Calculated properties

single Cu adatom on Cu(100) at an O coverage of 0.25 ML by r²SCAN+rVV10 (remark: the added element's arrangement is assumed) -> adatom–Cu bond length (shortest) at the most stable site 2.39 Å, height above the topmost atom of the clean surface at the most stable adsorption site 0.81 Å, Bader charge q in the most favorable site 0.08 e, magnitude of the Hirshfeld atomic spin population N↑ − N↓ of the adatom at the minimum-energy site 0.00 μ_B